First-principles data

Compound & Space group & Case & Theory & Remark & ¹⁷⁷Hf HFC principal value Aii (lowest in magnitude) [MHz] & Principal component of A(¹⁷⁷Hf) with the second-largest magnitude [MHz] & Principal component of A(¹⁷⁷Hf) with the largest absolute value [MHz] \\
\hline
monoclinic HfO2 & P2_1/c & oxygen divacancy (Va_O–Va_O), charge -3, spin 1/2, on the O site with 4 Hf at a mean 2.20 Å and the O site with 4 Hf at a mean 2.20 Å, about Ci symmetry, nucleus: Hf with 6 O at 2.07 to 2.28 Å, with the most spin, mean of 2 alike & hybrid DFT (HSE06) & hardly checked against measurements for such a metal; the orbital term is left out, and may be large; the isotropic part lacks core polarization & -6.61 & -9.38 & -18.9 \\